Simulation summary

SG4 predicts that Cd$_{Sc}$ (site 2 of 2) in BiSbSc$_2$Te$_6$ (#1) (1 in 6) has a calculated maximum gap around the Fermi energy of 0.622 eV and a calculated highest occupied to lowest unoccupied eigenvalue gap of 0.000 eV.
WC predicts that a (110) film of SrTl (about 8 Å thick, with Mg for the outermost Sr) (remark: doubtful) has a DOS within ~0.2 eV of E$_F$ of 0.711 states/eV per atom.
r²SCAN gives neutral vanadium on the iron site (site 1 of 3) in Fe$_3$Pt$_3$V$_2$ (#47) (32-atom cell) (remark: doubtful) an average outward displacement of the defect's nearest neighbors of 0.026 angstrom and a maximum host-atom displacement of 0.077 angstrom.
PBEsol+D3(BJ) gives BaZnIn3 (I4mm) a DOS within ~0.2 eV of E$_F$ of 0.371 states/eV per atom.
r²SCAN predicts that a (001)-oriented surface of MoTa$_5$W$_6$ (#71) (13.5 Å film) has a work function Φ of 4.79 eV.
SevenNet-0 (machine-learned potential) predicts that F substituting for O (site 2 of 4) in Cd2SnSi2O8 (C2/m) (1 in 16) has a substitutional energy of 0.54 eV.
MS-B86bl gives CaPS$_3$ (#12) a m$_e$* of 0.73 m0.
LDA gives neutral V$_{S}$ (site 3 of 7) in S$_7$Sn$_3$TeZr (#156) (36-atom cell, from the pure elements) (remark: doubtful: it includes the strain energy of another functional's geometry) a defect formation energy of 1.63 eV.
HSE06 gives S$_{N}$ in δ′-dititanium nitride (1 in 10) a substitutional energy of 2.66 eV.
HSE12s predicts that Nb$_{Au}$ (next to 10 Au and 2 Sn) in zeta′-Au$_5$Sn (1 in 20) has a DOS within ~0.4 eV of E$_F$ of 0.302 states/eV per atom.
r²SCAN gives Ti substituting for Zr in Zr2Pd9Ga (P4/mmm) (1 in 4) a substitutional energy of 0.82 eV.
HSE06 gives a (001)-oriented surface of calcium hexafluorotitanate (CaTiF$_6$) (#225) (8.2 Å film) a surface formation energy of 0.27 J/m².